DFT results

| Crystal | Space group | System | Functional | Remark | Result |
|---|---|---|---|---|---|
| (111) slab in vacuum with 5 cation layers cut from bulk rhombohedral HfO2 (space group R3) | - | indexed on a 5.1 × 5.1 × 5.1 Å cell, with 2 H2O taken up on each face per 44 Å² cell, faces named by its polarization as cut | r²SCAN on r²SCAN+rVV10 geometries | not checked against measurements; the film left that phase as it relaxed, and what it became depends on the search; sensitive to the arrangement of H | vacuum level offset ΔE_vac (positive polar face minus negative polar face) 0.00 eV |
| beta-silicon nitride | P63/m | C–Hf complex (C_Si–Hf_Si), charge -3, C1 symmetry, local vibrational mode: the highest of 2 found about its light atoms, mainly a stretch of N-C | DFT-r2SCAN | the defect has a further local mode, which wasn't calculated | kinetic energy distribution (KED) fraction for the C atom in the defect 0.60; fraction of the mode's kinetic energy on one N atom 1.38 Å from the defect C atom 0.31; fraction of the mode's kinetic energy on one N atom 1.43 Å from the defect C atom 0.04; angle of the mode eigenvector to the crystallographic c axis at the defect's carbon atom 55 ° |
| interstitial H in amorphous In-Zn oxide (In:Zn = 2:1) | - | 168-atom sample no. 5 | DFT-r2SCAN | a learned potential made the glass; not checked against measurements; the RPA puts such levels lower in energy; the trap may ionise in a larger cell | (+1/-1) charge transition level below the conduction band minimum, between the most stable site of each charge state -1.12 eV |
| a 6-atom Ta cluster on bare TaC(100) | - | lowest heaped or upright form | r²SCAN+rVV10 | - | d_min(Ta-Ta) in the cluster 2.50 Å; distance to the nearest surface C atom 2.00 Å; net atomic charge summed over the cluster, Bader method 1.77 e; Hirshfeld net spin population N↑ − N↓ of the cluster 1.3 Bohr magnetons; adhesion energy from a single-point free-cluster reference at the supported geometry (positive if bound) 22.62 eV |
| a single Cu adatom on Cu(100) under 1.5% of biaxial compression | - | - | transition-state theory on PBEsol with r²SCAN+rVV10's prefactor | not checked against measurements; the prefactor is assumed, and may be tenfold off | per-path rate constant for adatom exchange with a surface atom at 25 °C 2.3e-06 s⁻¹; per-path rate constant for adatom exchange with a surface atom at 100 °C 0.010 s⁻¹; per-path rate constant for adatom exchange with a surface atom at 250 °C 150 s⁻¹; per-path rate constant for adatom exchange with a surface atom at 400 °C 31000 s⁻¹ |
| low-cristobalite SiO2(101) (NH2 coverage: 4.9 nm⁻²) | - | band of the symmetric C-H stretch of CH3 bonded to C (3 modes per cell) at the reacting site after the step N-H* + Hf(NEtMe)4 → N-Hf(NEtMe)3* + HNEtMe, 1.6 nm² surface cell | DFT-PBEsol | not checked against measurements; one of several forms of this termination; the product may have lower forms | surface-normal component of the infrared intensity per cell 0.7 km/mol |
| gas-phase reaction RuO4 + Si(OH)(NH2)3 → RuO3(OSi(NH2)3)(OH) | - | second reactant: a molecular model of a silanol on nitride; surface modeled: silicon nitride | ωB97X-D3(BJ) | a species has a lower, rearranged form | r_H–O (broken bond, product geometry) 2.17 Å; BO_Mayer(H–O) of the broken bond in the product 0.00; distance between the newly bonded Ru and O atoms in the product 1.94 Å; product Mayer bond order for the newly created Ru–O bond 0.80; distance between the newly bonded H and O atoms in the product 0.99 Å; product Mayer bond order for the newly created H–O bond 0.90 |
| O vacancy near the interface between amorphous Al2O3 and bixbyite In2O3(001), Al2O3 on top | - | 0.0 Å into the bixbyite In2O3 from interface 1, at a site bonded to 1 Al + 2 In, Fermi level at the VBM of bixbyite In2O3, against O2 molecules | DFT-r2SCAN | one site in one model; not converged with the cell's size; not checked against measurements | ΔHf (q = +2) 1.50 eV; ΔHf (q = 0) 4.46 eV |